We ran rev-vdW-DF2 on the reaction Ru(MeCp)2(g) + 24 O3(g) → Ru(s) + 12 CO2(g) + 7 H2(g) + 24 O2(g) (remark: this method missed its lab check, putting depositions too far uphill) and found that its electronic reaction energy is -78.78 eV, its reaction free energy with each gas at 1 bar (200 °C) is -91.27 eV, its reaction free energy with each gas at 1 bar (300 °C) is -93.72 eV and its reaction free energy with each gas at 1 bar (400 °C) is -96.13 eV.
We ran r2SCAN+rVV10//rev-vdW-DF2 on the reaction MoHCp(CO)3(g) + 5 HCOOH(g) → Mo(s) + 13 CO(g) + 8 H2(g) (remark: this method missed its lab check, putting depositions too far uphill) and found that its electronic reaction energy is 15.75 eV, its reaction free energy with each gas at 1 bar (200 °C) is 3.59 eV, its reaction free energy with each gas at 1 bar (300 °C) is 1.50 eV and its reaction free energy with each gas at 1 bar (400 °C) is -0.59 eV.